When the W_Hf–H_i complex in monoclinic HfO2 (space group P2_1/c) (overall spin moment 2 μB when the defect charge is -1, 1 μB when it is -2, metastable arrangement when it is -2) is calculated with DFT-r2SCAN (remark: one charge would lose its carrier to a band; from an extrapolated curve; such barriers missed their lab check, and real ones can be far lower), the classical electron capture barrier at charge -1 from the configuration coordinate diagram is 0.31 eV and the electron capture barrier from Marcus theory (initial charge state -1) is 0.31 eV.
When the Bi_Si–N_i complex in diamond cubic Si (space group Fd-3m) (spin-polarized, total moment 0 μB at charge state +2 and 1 μB at charge state +1) is calculated with DFT-HSE06 (remark: such barriers missed their lab check, and real ones can be far lower), the classical thermal barrier for hole capture from the 1D configuration-coordinate model, starting charge state +1 is 0.00 eV and the nonradiative hole capture barrier in the Marcus approximation, charge state +1 before capture is 0.00 eV.
We ran HISS on the Re_Al defect in α-Al2O3 (spin-polarized, total moment 2 μB at charge state +2 and 3 μB at charge state +1) (remark: such barriers missed their lab check, and real ones can be far lower) and found that its classical thermal barrier for hole capture from the 1D configuration-coordinate model, starting charge state +1 is 0.36 eV and its nonradiative hole capture barrier in the Marcus approximation, charge state +1 before capture is 0.26 eV.
We ran DFT-HSE06 on the Vac_Si–F_i complex in 4H-SiC (space group P6_3mc) (at the h site of Si, total magnetic moment 1 μ_B for q = 0 and 2 μ_B for q = -1) (remark: the spin is unsure; may be a broken-symmetry spin state; from an extrapolated curve; such barriers missed their lab check, and real ones can be far lower) and found that its classical thermal barrier for hole capture from the 1D configuration-coordinate model, starting charge state -1 is 1.47 eV.
We ran HISS on the N_i defect in HfZrO4 (space group Pc) (spin-polarized, total moment 1 μB at charge state -2 and 0 μB at charge state -3) (remark: one charge is never the lowest (negative U); the same atoms are lower as another defect; such barriers missed their lab check, and real ones can be far lower) and found that its classical electron capture barrier at charge -2 from the configuration coordinate diagram is 0.26 eV and its electron capture barrier from Marcus theory (initial charge state -2) is 0.29 eV.
We ran DFT-r2SCAN on the Zn_Ga–Vac_Ga complex in alpha-GaN (overall spin moment 2 μB when the defect charge is 0, 3 μB when it is -1, metastable arrangement when it is 0) (remark: the same atoms are lower as another defect; may be a broken-symmetry spin state; the spin is unsure; such barriers missed their lab check, and real ones can be far lower) and found that its classical electron capture barrier at charge 0 from the configuration coordinate diagram is 2.34 eV, its electron capture barrier from Marcus theory (initial charge state 0) is 2.06 eV and its nonradiative hole capture barrier in the Marcus approximation, charge state -1 before capture is 0.01 eV.
When the C_O–F_O complex in quartz (SiO2) (space group P3_221) (spin-polarized, total moment 1 μB at charge state 0 and 0 μB at charge state -1) is calculated with DD-r2SCAN (remark: such barriers missed their lab check, and real ones can be far lower), the classical electron capture barrier at charge 0 from the configuration coordinate diagram is 1.81 eV and the electron capture barrier from Marcus theory (initial charge state 0) is 1.80 eV.